Formula	System	Theory	Remark	Free surface segregation energy E_seg (bulk Ru substitutional reference, most stable site on either fracture surface, exothermic negative) [eV]
W in hcp Ru at the symmetric tilt grain boundary with boundary plane (20-21) and rotation axis [1-210]	0.72 nm² per solute atom	r²SCAN	not checked against measurements; the host has moments that may be an artifact	-0.41